{"formula": "HfGa2 on GaN(000-1)", "xc": "r²SCAN with HSE06 band edges", "remark": "this method failed its lab check", "electron barrier height [eV]": 1.21, "hole barrier height [eV]": 1.94}
{"formula": "I4/mmm VNi₃ (101) deposited on Fd3̄m La₂Hf₂O₇ (110)", "xc": "r²SCAN+rVV10 with HSE06 band edges", "remark": "this method failed a lab check: a barrier's change between two metals on one substrate", "electron barrier height [eV]": 1.54, "hole barrier height [eV]": 4.36}
{"formula": "I4₁/amd Mo₂N (001) deposited on Pbam PbZrO₃ (001)", "xc": "r²SCAN+rVV10 with HSE06 band edges", "remark": "this method failed a lab check: a barrier's change between two metals on one substrate", "electron barrier height [eV]": 0.46, "hole barrier height [eV]": 3.07}
{"formula": "Fm3̄m Rh₂P (111) deposited on Pnma GeSe (100)", "xc": "r²SCAN+rVV10 with HSE06 band edges", "remark": "this method failed a lab check: a barrier's change between two metals on one substrate", "electron barrier height [eV]": 0.75, "hole barrier height [eV]": 0.59}
{"formula": "Fm3̄m Pb (100) deposited on I4̄2m Cu₂ZnGeSe₄ (001)", "xc": "r²SCAN+rVV10 with HSE06 band edges", "remark": "this method failed a lab check: a barrier's change between two metals on one substrate", "electron barrier height [eV]": 0.13, "hole barrier height [eV]": 0.66}
{"formula": "TaRu/Ge (110) metal-semiconductor junction", "xc": "r²SCAN with HSE06 band edges", "remark": "this method failed its lab check", "electron barrier height [eV]": 0.59, "hole barrier height [eV]": 0.06}
{"formula": "PdCu3 on InP(110)", "xc": "r²SCAN with HSE06 band edges", "remark": "this method failed its lab check", "electron barrier height [eV]": 0.39, "hole barrier height [eV]": 0.95}
{"formula": "W (110)/rock salt-structured SrO (110)", "xc": "r²SCAN+rVV10 with HSE06 band edges", "electron barrier height [eV]": 0.57}
{"formula": "P3̄m1 Ag₂F (101̄0) deposited on I4₁/amd ZrSiO₄ (110)", "xc": "r²SCAN+rVV10 with HSE06 band edges", "remark": "this method failed a lab check: a barrier's change between two metals on one substrate", "electron barrier height [eV]": 3.10, "hole barrier height [eV]": 3.39}
{"formula": "TiGe₂/In₂AsP (001) metal-semiconductor junction", "xc": "r²SCAN with HSE06 band edges", "remark": "this method failed a lab check: a barrier's change between two contacts on one III–V crystal; this method failed a lab check: a barrier's change between two nitrides or other such compounds on Si or Ge", "electron barrier height [eV]": 0.00, "hole barrier height [eV]": 0.75}
{"formula": "a-AlO₁.₀₉N₀.₂₇ gate dielectric on SiGe", "xc": "r²SCAN with hybrid band edges", "remark": "a learned potential made the glass; this method failed its lab check", "electron barrier height [eV]": 2.068, "hole barrier height [eV]": 2.974}
{"formula": "a-B₂Ba₂O₅ gate dielectric on 4H-SiC", "xc": "r²SCAN with hybrid band edges", "remark": "a learned potential made the glass; this method failed a lab check: barrier for electrons", "electron barrier height [eV]": 0.384}
{"formula": "Cmc2₁ WP₂ (111) deposited on R3̄m RbLaS₂ (0001)", "xc": "r²SCAN+rVV10 with HSE06 band edges", "remark": "this method failed a lab check: a barrier's change between two metals on one substrate", "electron barrier height [eV]": 3.07, "hole barrier height [eV]": 0.36}
{"formula": "amorphous Tm2Zr2O7 on 4H-SiC", "xc": "r²SCAN with hybrid band edges", "remark": "a learned potential made the glass; this method failed a lab check: barrier for electrons; 4f levels left out", "electron barrier height [eV]": 0.374}
{"formula": "Pa3̄ CuS₂ (100) deposited on P4/mbm RbAlF₄ (001)", "xc": "r²SCAN+rVV10 with HSE06 band edges", "remark": "this method failed a lab check: a barrier's change between two metals on one substrate", "electron barrier height [eV]": 7.41, "hole barrier height [eV]": 2.25}
{"formula": "Fm3̄m NbN (100) deposited on P1̄ In₄Sn₃O₁₂ (011̄)", "xc": "r²SCAN+rVV10 with HSE06 band edges", "remark": "this method failed a lab check: a barrier's change between two metals on one substrate", "electron barrier height [eV]": -0.44, "hole barrier height [eV]": 3.22}
{"formula": "HfC/Ge (111) metal-semiconductor junction", "xc": "r²SCAN with HSE06 band edges", "remark": "this method failed its lab check", "electron barrier height [eV]": 0.49, "hole barrier height [eV]": 0.17}
{"formula": "R-3c Ni3C(01-12) on P2/c MgWO4(010)", "xc": "r²SCAN+rVV10 with HSE06 band edges", "remark": "this method failed a lab check: a barrier's change between two metals on one substrate", "electron barrier height [eV]": 0.62, "hole barrier height [eV]": 4.20}
{"formula": "a-Al₀.₉Pr₀.₁O₁.₅ gate dielectric on GaN", "xc": "r²SCAN with hybrid band edges", "remark": "a learned potential made the glass; this method failed a lab check: barrier for electrons; 4f levels left out", "electron barrier height [eV]": 2.643}
{"formula": "Fd3̄m TiW (100) [bcc (100)] deposited on P2₁/m TiS₃ (101̄)", "xc": "r²SCAN+rVV10 with HSE06 band edges", "remark": "this method failed a lab check: a barrier's change between two metals on one substrate", "electron barrier height [eV]": 0.19, "hole barrier height [eV]": 0.90}
{"formula": "Cr (110)/Sn-terminated orthorhombic perovskite-structured CaSnO₃ (010)", "xc": "r²SCAN+rVV10 with HSE06 band edges", "remark": "the interface didn't stay intact", "electron barrier height [eV]": 0.67}
{"formula": "P6₃/mmc Ta₃AlC₂ (0001) deposited on P4̄m2 InGaP₂ (112) [zincblende (110)]", "xc": "r²SCAN+rVV10 with HSE06 band edges", "remark": "this method failed a lab check: a barrier's change between two metals on one substrate", "electron barrier height [eV]": 0.60, "hole barrier height [eV]": 1.18}
{"formula": "I4₁/amd YSi₂ (101) deposited on Fm3̄m ZrO₂ (111)", "xc": "r²SCAN+rVV10 with HSE06 band edges", "remark": "this method failed a lab check: a barrier's change between two metals on one substrate", "electron barrier height [eV]": 0.68, "hole barrier height [eV]": 4.31}
{"formula": "Fd3̄m HfW₂ (110) deposited on F4̄3m GaP (110)", "xc": "r²SCAN+rVV10 with HSE06 band edges", "remark": "this method failed a lab check: a barrier's change between two metals on one substrate", "electron barrier height [eV]": 1.56, "hole barrier height [eV]": 0.65}